Computed values

At the DFT-LDA level, wurtzite Al0.67Sc0.33N with Lu on 4.17% of the cation sites (stress-free, one quasi-random Al30Sc16Lu2N48 cell) shows a static permittivity perpendicular to c (at fixed strain) of 9.99 and a static permittivity along c (at fixed strain) of 14.37.

According to DFT (PBEsol), strontium-doped wurtzite Zn0.67Mg0.33O (4.17% of cation sites) (zero external stress, random alloy modelled by one Zn30Mg16Sr2O48 SQS) (remark: not checked against measurements) has a static permittivity perpendicular to c (at fixed strain) of 8.05 and a static permittivity along c (at fixed strain) of 9.24.

According to DFT (PBEsol), wurtzite AlN with Zn on 16.7% of the cation sites and Hf on 16.7% of the cation sites ((0001) film at +2% biaxial strain, one quasi-random Al32Zn8Hf8N48 cell) (remark: not checked against measurements) has a static permittivity perpendicular to c (at fixed strain) of 10.44 and a static permittivity along c (at fixed strain) of 15.33.

According to DFT (PBEsol), strontium-doped wurtzite ZnO (4.17% of cation sites) (zero external stress, random alloy modelled by one Zn46Sr2O48 SQS) (remark: not checked against measurements) has a static permittivity perpendicular to c (at fixed strain) of 9.92 and a static permittivity along c (at fixed strain) of 10.86.

According to r2SCAN+rVV10, wurtzite AlN with Mg on 8.33% of the cation sites and Hf on 8.33% of the cation sites ((0001) film at 0% biaxial strain, one quasi-random Al40Mg4Hf4N48 cell) (remark: not checked against measurements) has a static permittivity perpendicular to c (at fixed strain) of 8.32 and a static permittivity along c (at fixed strain) of 10.76.

At the r2SCAN meta-GGA level, wurtzite ZnO with In on 4.17% of the cation sites and compensating vacancies on 2.08% of the cation sites (stress-free, one quasi-random Zn45In2O48 cell) (remark: not checked against measurements) shows a static permittivity perpendicular to c (at fixed strain) of 9.03 and a static permittivity along c (at fixed strain) of 11.06.

According to r2SCAN+rVV10, Ge-substituted wurtzite Al0.67Sc0.33N (cation-site fraction 6.25%) with compensating cation vacancies (cation-site fraction 2.08%) (zero external stress, random alloy modelled by one Al28Sc16Ge3N48 SQS) has a static permittivity perpendicular to c (at fixed strain) of 9.70 and a static permittivity along c (at fixed strain) of 13.43.

At the r2SCAN meta-GGA level, wurtzite AlN with Mg on 25% of the cation sites and Hf on 25% of the cation sites, with the dopants confined to every second basal plane (stress-free, Al24Mg12Hf12N48 cell) shows a static permittivity perpendicular to c (at fixed strain) of 9.74 and a static permittivity along c (at fixed strain) of 11.67.

According to DFT (PBEsol), Li/Hf co-substituted wurtzite GaN with cation-site fractions of 12.5% Li and 25% Hf (zero external stress, random alloy modelled by one Ga30Hf12Li6N48 SQS) (remark: not checked against measurements) has a static permittivity perpendicular to c (at fixed strain) of 11.24 and a static permittivity along c (at fixed strain) of 18.45.

According to r2SCAN meta-GGA, Zn/Zr co-substituted wurtzite GaN with cation-site fractions of 16.7% Zn and 16.7% Zr ((0001) film, ε_xx = ε_yy = -2%, single SQS cell (Ga32Zn8Zr8N48)) (remark: not checked against measurements) has a static permittivity perpendicular to c (at fixed strain) of 11.01 and a static permittivity along c (at fixed strain) of 13.44.

According to r2SCAN+rVV10, gallium-doped wurtzite Al0.83Sc0.17N (33.3% of cation sites) (zero external stress, random alloy modelled by one Al24Ga16Sc8N48 SQS) has a static permittivity perpendicular to c (at fixed strain) of 9.22 and a static permittivity along c (at fixed strain) of 11.09.

At the DFT (PBEsol) level, wurtzite AlN with Gd on 16.7% of the cation sites ((0001) film at +3% biaxial strain, one quasi-random Al40Gd8N48 cell) (remark: not checked against measurements) shows a static permittivity perpendicular to c (at fixed strain) of 10.50 and a static permittivity along c (at fixed strain) of 13.24.

According to DFT (PBEsol), wurtzite AlN with Zn on 16.7% of the cation sites and Si on 16.7% of the cation sites ((0001) film at -1% biaxial strain, one quasi-random Al32Zn8Si8N48 cell) (remark: not checked against measurements) has a static permittivity perpendicular to c (at fixed strain) of 8.88 and a static permittivity along c (at fixed strain) of 10.18.

According to DFT (PBEsol), wurtzite AlN with Y on 16.7% of the cation sites ((0001) film at +3% biaxial strain, one quasi-random Al40Y8N48 cell) (remark: not checked against measurements) has a static permittivity perpendicular to c (at fixed strain) of 10.25 and a static permittivity along c (at fixed strain) of 13.27.

According to r2SCAN meta-GGA, yttrium-doped wurtzite GaN (16.7% of cation sites) ((0001) film, ε_xx = ε_yy = +3%, single SQS cell (Ga40Y8N48)) (remark: not checked against measurements) has a static permittivity perpendicular to c (at fixed strain) of 11.75 and a static permittivity along c (at fixed strain) of 13.75.

According to HSE06 hybrid DFT, Mg/Ge co-substituted wurtzite AlN with cation-site fractions of 25% Mg and 25% Ge (zero external stress, random alloy modelled by one Al24Mg12Ge12N48 SQS) has a static permittivity perpendicular to c (at fixed strain) of 8.40 and a static permittivity along c (at fixed strain) of 9.53.

According to DFT (PBEsol), Mg/W co-substituted wurtzite GaN with cation-site fractions of 25% Mg and 8.33% W (zero external stress, random alloy modelled by one Ga32Mg12W4N48 SQS) (remark: not checked against measurements) has a static permittivity perpendicular to c (at fixed strain) of 12.09 and a static permittivity along c (at fixed strain) of 13.49.

According to r2SCAN+rVV10, wurtzite AlN with Zn on 8.33% of the cation sites and Zr on 8.33% of the cation sites ((0001) film at -1% biaxial strain, one quasi-random Al40Zn4Zr4N48 cell) (remark: not checked against measurements) has a static permittivity perpendicular to c (at fixed strain) of 8.71 and a static permittivity along c (at fixed strain) of 11.40.

At the r2SCAN meta-GGA level, wurtzite Al0.75Sc0.25N with Y on 16.7% of the cation sites ((0001) film at 0% biaxial strain, one quasi-random Al28Sc12Y8N48 cell) (remark: not checked against measurements) shows a static permittivity perpendicular to c (at fixed strain) of 10.36 and a static permittivity along c (at fixed strain) of 14.39.

At the r2SCAN+rVV10 level, wurtzite AlN with Fe on 4.17% of the cation sites (stress-free, one quasi-random Al46Fe2N48 cell) shows a static permittivity perpendicular to c (at fixed strain) of 8.01 and a static permittivity along c (at fixed strain) of 9.45.

According to r2SCAN meta-GGA, Zn/Ti co-substituted wurtzite GaN with cation-site fractions of 8.33% Zn and 8.33% Ti (zero external stress, random alloy modelled by one Ga40Zn4Ti4N48 SQS) (remark: not checked against measurements) has a static permittivity perpendicular to c (at fixed strain) of 10.50 and a static permittivity along c (at fixed strain) of 12.38.

At the r2SCAN+rVV10 level, scandium-doped wurtzite GaN (8.33% of cation sites) ((0001) film, ε_xx = ε_yy = +3%, single SQS cell (Ga44Sc4N48)) (remark: not checked against measurements) shows a static permittivity perpendicular to c (at fixed strain) of 10.80 and a static permittivity along c (at fixed strain) of 11.86.

According to r2SCAN+rVV10, B/La co-substituted wurtzite AlN with cation-site fractions of 4.17% B and 4.17% La (zero external stress, random alloy modelled by one Al44B2La2N48 SQS) has a static permittivity perpendicular to c (at fixed strain) of 9.07 and a static permittivity along c (at fixed strain) of 10.60.

At the r2SCAN+rVV10 level, gallium-doped wurtzite Al0.75Sc0.25N (8.33% of cation sites) ((0001) film, ε_xx = ε_yy = -2%, single SQS cell (Al32Sc12Ga4N48)) (remark: not checked against measurements) shows a static permittivity perpendicular to c (at fixed strain) of 8.98 and a static permittivity along c (at fixed strain) of 11.00.

According to r2SCAN meta-GGA, beryllium-doped wurtzite ZnO (4.17% of cation sites) (zero external stress, random alloy modelled by one Zn46Be2O48 SQS) (remark: not checked against measurements) has a static permittivity perpendicular to c (at fixed strain) of 8.77 and a static permittivity along c (at fixed strain) of 9.58.

According to r2SCAN meta-GGA, lanthanum-doped wurtzite Al0.83Sc0.17N (8.33% of cation sites) (zero external stress, random alloy modelled by one Al36Sc8La4N48 SQS) has a static permittivity perpendicular to c (at fixed strain) of 10.35 and a static permittivity along c (at fixed strain) of 13.44.

At the DFT-LDA level, Mg/Si co-substituted wurtzite AlN with cation-site fractions of 16.7% Mg and 16.7% Si ((0001) film, ε_xx = ε_yy = -1%, single SQS cell (Al32Mg8Si8N48)) (remark: not checked against measurements) shows a static permittivity perpendicular to c (at fixed strain) of 8.24 and a static permittivity along c (at fixed strain) of 9.60.

According to DFT-LDA, erbium-doped wurtzite GaN (16.7% of cation sites) (zero external stress, random alloy modelled by one Ga40Er8N48 SQS) (remark: not checked against measurements) has a static permittivity perpendicular to c (at fixed strain) of 10.55 and a static permittivity along c (at fixed strain) of 12.34.

At the DFT (PBEsol) level, boron-doped wurtzite AlN (6.25% of cation sites) (zero external stress, random alloy modelled by one Al45B3N48 SQS) shows a static permittivity perpendicular to c (at fixed strain) of 8.53 and a static permittivity along c (at fixed strain) of 10.04.

At the DFT-LDA level, Mg/Ge co-substituted wurtzite GaN with cation-site fractions of 8.33% Mg and 8.33% Ge (zero external stress, random alloy modelled by one Ga40Mg4Ge4N48 SQS) (remark: not checked against measurements) shows a static permittivity perpendicular to c (at fixed strain) of 9.83 and a static permittivity along c (at fixed strain) of 10.88.

According to DFT-LDA, wurtzite ZnO with 50% Mg on the cation sublattice, the Mg atoms occupying only every other basal plane (Zn24Mg24O48 periodic cell, no epitaxial constraint, relaxed lattice) (remark: not checked against measurements) has a static permittivity perpendicular to c (at fixed strain) of 7.19 and a static permittivity along c (at fixed strain) of 7.77.

At the DFT-LDA level, wurtzite AlN with Zn on 16.7% of the cation sites and Zr on 16.7% of the cation sites ((0001) film at +2% biaxial strain, one quasi-random Al32Zn8Zr8N48 cell) (remark: not checked against measurements) shows a static permittivity perpendicular to c (at fixed strain) of 10.76 and a static permittivity along c (at fixed strain) of 15.93.